(110) HfSnS3Se surface (space group Imm2), 10.4 Å thick layer / r²SCAN+SOC / electron affinity 5.0 eV
Hf2NbCN2 (space group I4mm), Ta_Hf center (next to 4 C and 2 N), substituted fraction x = 1/10 / HISS / density of states within about 0.4 eV of the Fermi level 0.242 states/eV per atom
Mg2CdSe2Te (space group Cmc21) / PET-OMAD-S (machine-learned potential) / bulk modulus 43 GPa
Sr2MnTe2F2 (space group P-4m2), Bi_Mn center, substituted fraction x = 1/4 / HSE06 / calculated widest gap near the Fermi level 1.445 eV / calculated gap between filled and empty levels 0.027 eV / net spin moment of the cell 4 μB / largest spin moment on one atom 4.600 μB
(10-10) Mg3Y3AuCu2 surface (space group P-62m), 19.2 Å thick layer / r2SCAN / density of states within about 0.2 eV of the Fermi level 0.860 states/eV per atom
MgCdZn2O4 (space group Pmm2), neutral V_O center (next to 2 Mg and 2 Zn), supercell of 32 atoms / r2SCAN / mean outward shift of the defect site's first shell of neighbours -0.062 Å / largest shift of a host atom 0.195 Å
RbGeSbBr6 (space group P312), neutral Rb_i center, supercell of 27 atoms / PBEsol (remark: doubtful: the cell's symmetry or starting geometry may have kept it from a lower structure) / largest spin moment on one atom 0.376 μB
bismoclite (BiOCl), ultrathin sheet, thickness of 2 layers / rSCAN / electron affinity 4.7 eV
CaPt3P (space group Pm), neutral V_Pt center (9-fold site), supercell of 30 atoms / HSEsol / density of states within about 0.4 eV of the Fermi level 0.365 states/eV per atom
In6AlN7 (space group R3m), Ge_N center (site 5 of 7), 3.57% Ge substitution / PBEsol (remark: doubtful: the moment doesn't fit the electron count, so bands are partly filled on this k-mesh) / calculated gap between filled and empty levels 0.000 eV
Nb2Zn3Ga (space group R-3m) / HSE06 / density of states within about 0.4 eV of the Fermi level 0.336 states/eV per atom
InSnBr3 (space group R3c), (11-20) surface, 8.0 Å film / HSE06 / electron affinity 3.1 eV
PbCd2Hg2Se5 (space group P1), neutral V_Cd center (site 1 of 2), 30 atoms per supercell, pure elements as reference / r2SCAN (remark: doubtful: it includes the strain energy of another functional's geometry) / formation energy 2.6 eV
BiO2 (space group P-1), Pd_Bi center (6-fold site), substituted fraction x = 1/12 / CAM-B3LYP / calculated gap between filled and empty levels 2.073 eV / net spin moment of the cell 1 μB / largest spin moment on one atom 0.271 μB
(11-20) HfTe surface (space group P-6m2), 11.1 Å thick layer / HSE06 (remark: doubtful: it includes the strain energy of another functional's geometry) / surface energy 1.2 J/m2
In5AlPSb5 (space group P1), neutral O_i center, 36 atoms per supercell, pure elements as reference / HSE06 (remark: doubtful: it includes the strain energy of another functional's geometry) / formation energy -2.1 eV
chalcopyrite CdGeAs2 (space group I-42d), Sr_Cd center, substituted fraction x = 1/8 / MS0 (remark: doubtful: it includes the strain energy of another functional's geometry) / substitution energy -0.6 eV
TaC (space group P-62m) / r2SCAN / lattice constant a 5.304 Å / lattice constant c 2.997 Å / density 13.16 g/cm³ / mean distance to the nearest neighbour 2.164 Å / mean distance from C to its 5 nearest neighbours 2.190 Å; vs lab value: TaC (fcc, Fm-3m): density 14.5 g/cm³
TaV2W3 (space group P4/mmm), Mo substituting for W (next to 8 V and 6 W), 1 in 12 / PBEsol / substitution energy -0.1 eV
SrNiGe3 (space group I4mm) / r2SCAN / lattice constant a 4.363 Å / lattice constant c 9.975 Å / density 6.371 g/cm³ / mean distance to the nearest neighbour 2.547 Å / shortest distance between two atoms 2.368 Å
3R-MoS2 (space group R3m), vanadium substituting for molybdenum, substituted fraction x = 1/12 / r²SCAN+D3(BJ) / substitution energy -0.1 eV
Zr3Co4Ge4 (space group C2/m) / PBEsol (remark: doubtful: it relaxed to a cell whose proportions differ from the given one's by over 8%) / density of states within about 0.4 eV of the Fermi level 0.743 states/eV per atom
(11-20) MnFe2Ni surface (space group P3m1), 7.3 Å thick layer / PBEsol (remark: doubtful) / net magnetic moment 1.0 μB/atom
Sc3Se (space group P1), neutral V_Sc center (14-fold site), supercell of 32 atoms / r2SCAN / mean outward shift of the defect site's first shell of neighbours 0.028 Å / largest shift of a host atom 0.318 Å
(110) MgCd4O5 surface (space group I4/mmm), 9.3 Å thick layer / r²SCAN+D4 / electron affinity 4.2 eV
WMoS2Te2 (space group P2/m) / GW (G0W0@r²SCAN) / calculated smallest direct gap 1.644 eV
(010) CdHg2Se3 surface (space group Cc), 13.0 Å thick layer / r2SCAN / mean distance to the nearest neighbour 2.609 Å / distance between the film's outermost nuclei 11.36 Å / shortest distance between two atoms 2.587 Å
(010) Tl2HgSe2 surface (space group Pbam), 17.1 Å thick layer / HSE06 / calculated band gap 1.7 eV
UAu2Al2 (space group Cmme) / TM (remark: not the ground state) / net magnetic moment 0.5 μB/atom
Al2TeSe4 (space group I4/m) / PET-OMAD-S (machine-learned potential) / bulk modulus 24 GPa
(010) Y3Zn2Al3 surface (space group Cmcm), 10.5 Å thick layer / r2SCAN / mean distance to the nearest neighbour 2.755 Å / distance between the film's outermost nuclei 8.366 Å / shortest distance between two atoms 2.534 Å
La3ZnAlS7 (space group P63), Ca_La center, substituted fraction x = 1/12 / r²SCAN+D3(BJ)-ATM (remark: doubtful: it includes the strain energy of another functional's geometry) / substitution energy 2.8 eV